| Formula | Symmetry | System | Method | Electron work function [eV] |
|---|---|---|---|---|
| SnSi2CGe2 | #8 | (010)-oriented surface, 5.5-Å-thick slab | r2SCAN meta-GGA | 4.54 |